First-principles data

Formula	System	Theory	Result
gaseous Y(NEtMe)2(OH)	name: bis(ethylmethylamido)(hydroxo)yttrium	ωB97X-D3(BJ)	Hirshfeld charge on Y 0.82 e; Hirshfeld charge on each ethylmethylamido ligand -0.24 e; Hirshfeld charge on the hydroxyl group -0.33 e
gaseous Y(NH2)(OiPr)2⁻	doublet, anion of: amidodiisopropoxoyttrium	ωB97X-D3(BJ)	Hirshfeld charge on Y 0.21 e; q_Hirshfeld(NH2 ligand) -0.37 e; Hirshfeld charge on each isopropoxo ligand -0.42 e; Y Hirshfeld spin population 0.92; Hirshfeld N_α − N_β for the amido ligand 0.02; Hirshfeld spin population on each isopropoxo ligand 0.03
gaseous YCp2Br⁺	doublet, cation of: bromobis(cyclopentadienyl)yttrium	ωB97X-D3(BJ)	Hirshfeld charge on Y 0.64 e; least positive Hirshfeld charge on one cyclopentadienyl ligand 0.08 e; most positive Hirshfeld charge on one cyclopentadienyl ligand 0.47 e; Hirshfeld charge on Br -0.18 e; Y Hirshfeld spin population 0.02; lowest Hirshfeld spin population on one cyclopentadienyl ligand 0.07